Calculated properties

LAK on r2SCAN geometries predicts that an O atom (of a hydroxyl; neighbours Ga at 1.86 Å (which has 4 O), Zn at 2.04 Å (4 O), Zn at 2.48 Å (5 O); H at 0.985 Å; 0.99 Å from the defect) at interstitial H (charge +1; as a hydroxyl; nearest metals Zn at 2.3 Å, Ga at 2.5 Å, Zn at 2.6 Å, Ga at 2.7 Å and Zn at 3.4 Å) in a-InGaZnO<sub>4</sub> (remark: such values missed their lab check; a learned potential made the glass; the sign means little, as η is near 1) has a quadrupole coupling C_Q of ¹⁷O of -5.64 MHz and a field-gradient asymmetry η of 0.90.